Simulation summary

When SrCaAl2Si2O8F2 (C2) (-2.25% biaxial strain in the (010) plane, other dimensions held) is calculated with PBE0, the calculated minimum direct band gap is 8.236 eV. When TaRhNiCu (#119) is calculated with HSE06 (remark: doubtful: it includes the strain energy of another functional's geometry), the formation energy per atom is -0.40 eV per atom.